| formula | system | method | remark | result |
|---|---|---|---|---|
| SiO₂(101) (α-cristobalite, single SiOH: 4.9 nm⁻²) | surface O atom (bonded to Si, and to Y of the adsorbate; accepting an H bond from O; 0.3 Å below the adsorbate-free surface's top heavy atom) beside the adsorbed product of the step O-H* + Y(MeCp)3 → O-Y(MeCp)2* + MeCpH, surface concentration Γ = 0.61 nm⁻² | r2SCAN ΔSCF on r2SCAN+rVV10 geometries | its lab check passed, but had no case like this; the product may have lower forms | EB(O 1s) (adsorbate-free surface E_vac = 0, calibrated to one experimental line) 535.76 eV; O 1s chemical shift referenced to the substrate's own O 1s line -2.21 eV; initial-state O 1s chemical shift referenced to the substrate signal -1.47 eV; O 1s XPS shift due to final-state effects, measured from the substrate's own peak -0.74 eV |
| clean monoclinic HfO₂(001) surface | O atom (bonded to C, and to Hf of the surface) of intact adsorbed HCOOH, surface concentration Γ = 0.95 nm⁻² | HSE06 ΔSCF on r2SCAN+rVV10 geometries | its lab check passed, but had no case like this; the surface is metastable, as it has a lower form; at best metastable, as a reacted form is lower; a bond of the surface opens | EB(O 1s) (adsorbate-free surface E_vac = 0, calibrated to one experimental line) 537.39 eV; O 1s chemical shift referenced to the substrate's own O 1s line 1.34 eV |